HSE06 configuration-coordinate curves, with band edges from PBE+U shifted to HSE06 predicts that Sr in 4 nm of Ga19In17N36 has an E<sub>b</sub> (electron capture) of 0.0780 eV.